Computed values

## ordered Sn0.25Ge0.75O2 (P2/m)
DFT (r2SCAN) results
lowest optical phonon at the zone centre (negative if imaginary): 138.8 cm⁻¹
mean lattice thermal conductivity at 300 K: 30.23 W/(m K)
mean lattice thermal conductivity at 300 K with a single isotope of each element: 31.51 W/(m K)

## TaNbCN (P6_3mc)
DFT-PBEsol results
lowest optical phonon at the zone centre (negative if imaginary): 84.21 cm⁻¹
resistivity from phonons at 300 K (in the basal plane): 18.11 μΩ cm
resistivity from phonons at 300 K (along c): 29.85 μΩ cm
electron-phonon coupling constant λ: 0.679
electrons' mean free path at 300 K: 5.149 nm